Computed values

Q: What does r²SCAN give for monoclinic BaMn3O6 [C2/m, No. 12]?
A: The V/N is 12.6 Å3/atom.

Task: estimate the r²SCAN result for weberite-type Ho3TaO7.
Answer: V/N 13.1 Å3/atom

Q: What does HSE give for cubic ordered In0.75Al0.25P [P-43m, No. 215]?
A: The total magnetic moment per atom is 0.00 μB per atom.

Q: What does r²SCAN give for MgTi3Co4 [R-3m]?
A: The formation energy is -0.30 eV atom⁻¹.